Crystal & Symmetry & Case & Functional & Remark & Surface energy γ [J/m2] \\
\hline
scheelite-type SrCrO$_4$(0 0 1) slab & - & 6.1 Å thick film & HSE06 & - & 0.34 \\
rock-salt ThN(0 0 1) slab & - & 10.2 Å thick film & PET-OMat-S (machine-learned potential) & - & 0.93 \\
intermetallic Sr$_3$Zn$_2$Sn$_2$(0 1 0) slab & Immm & 12.0 Å thick film & PET-OMat-S (machine-learned potential) & - & 0.58 \\
BaI$_4$ (barium iodide) & P$\bar{1}$ & (0 1 0) slab, 15.7 Å thick film & LDA & doubtful: it includes the strain energy of another functional's geometry & 0.25 \\
SrMg2As2 & P-3m1 & (10-11) surface, 13.5 Å film & HSE06 & - & 0.52 \\
intermetallic CaAuGa(1 0 0) slab & Imm2 & 9.0 Å thick film & r2SCAN & - & 1.03 \\
intermetallic Pd$_4$Au$_2$Cu$_5$(1 0 0) slab & C2/m & 6.4 Å thick film & r2SCAN+SOC & - & 1.69 \\
ordered Cd$_{0.25}$Zn$_{0.75}$Te(11$\bar{2}$0) slab & R3m & 8.7 Å thick film & HSE06 & - & 0.23 \\
Hf$_4$C$_3$ (hafnium carbide) & R$\bar{3}$m & (10$\bar{1}$1) slab, 14.1 Å thick film & MACE-MPA-0 (machine-learned potential) & - & 2.93 \\
intermetallic RhNi$_3$(0001) slab & P6$_3$/mmc & 6.1 Å thick film & SevenNet-0 (machine-learned potential) & - & 1.78 \\
HfNiSi$_2$ (hafnium nickel silicide) & P4/nmm & (1 0 0) slab, 14.6 Å thick film & r2SCAN & - & 2.05 \\
HfZr$_2$TiO$_8$ (hafnium zirconium titanium oxide) & Imm2 & (0 1 0) slab, 10.1 Å thick film & SevenNet-0 (machine-learned potential) & doubtful: a label or description may not fit the structure that was computed & 0.88 \\
ordered In$_{0.5}$Al$_{0.5}$S(0 1 0) slab & Ima2 & 9.0 Å thick film & mBEEF & doubtful: it includes the strain energy of another functional's geometry & 0.23 \\
intermetallic Sr$_2$MgZnBi$_4$(1 0 0) slab & I$\bar{4}$m2 & 9.1 Å thick film & SevenNet-0 (machine-learned potential) & - & 0.30 \\
TiPdIn & P-62m & (10-10) surface, 4.4 Å film & HSE06 & doubtful: it includes the strain energy of another functional's geometry & 1.38 \\
VHfTaC$_3$ (vanadium hafnium tantalum carbide) & I4mm & (1 1 0) slab, 4.4 Å thick film & r2SCAN & - & 1.69 \\